Calculated properties

formula & system & method & remark & log10 of the rate constant of the reaction from the adsorbed state in s⁻¹ (250 °C) \\
\hline
amorphous SiO$_2$ with 4.1×10¹⁴ OH/cm² & reaction [C2H3O2]* + Ru(acac)3 → acac* + [C2H3O2]Ru(acac)2 (Ru(acac)3 = tris(acetylacetonato)ruthenium) at a full inhibitor layer of acetic acid (bound by AcOH + OH* → C2H3O2* + H2O; 3.4 per nm²), less one molecule per cell,, 10 Pa gas pressure, 1.45 nm² cell & transition-state theory on HSE06-D3(BJ)//r²SCAN+rVV10 & not checked against measurements; crowded by its periodic images; one patch of a glass that a learned potential made; the slab has a lower form; with estimated vibrations & -12.8 \\